Calculated properties

[PET-MAD-S 1.6 (machine-learned potential)] orthorhombic Ga3SbNAs3 [Amm2], cell parameters taken from Ga3AlNAs3: lowest optical phonon at the zone centre (negative if imaginary) = 22.36 cm⁻¹
[MACE-MPA-0 (machine-learned potential)] tetragonal Ti2ZrLuP2 [I4mm], +0.75% isotropic strain within the (001) plane (remark: without LO-TO splitting): top optical phonon = 323 cm-1
[HSE12+SOC] BaTiAs2O8 [C2/m]: theoretical band gap = 5.0 eV
[HSE06] trigonal Ga2Y3ScN6 [P3m1]: lowest optical phonon at the zone centre (negative if imaginary) = 57.36 cm⁻¹
[rev-vdW-DF2] monoclinic Sb2S2Te [C2/m]: theoretical smallest direct gap = 0.820 eV
[LDA] trigonal AlB2P3 [P3m1], cell parameters taken from AlB2As3: theoretical band gap = 0.5 eV
[HSE06] tetragonal TlHgCl [P4/nmm]: theoretical band gap = 0.0 eV
[HSE06] tetragonal Hf4ScN4 [I4/m]: theoretical band gap = 0.0 eV
[PBEsol+D3(BJ)] monoclinic Mg2SrBa2P4 [C2/m] (remark: doubtful: the gap is so narrow that the bands may be crossed or inverted): theoretical smallest direct gap = 0.164 eV
[PBEsol] tetragonal Fe3Si4 [I4/mmm]: lowest optical phonon at the zone centre (negative if imaginary) = 87.88 cm⁻¹
[AM05] monoclinic VTaTi2C2 [Cm]: theoretical band gap = 0.0 eV
[PET-OMAD-S (machine-learned potential)] tetragonal dilithium telluride [P4/nmm]: energy of formation = -1.0 eV/atom; vs measured: Li2Te (Fm-3m): formation enthalpy -355.64 kJ/mol (298.15 K)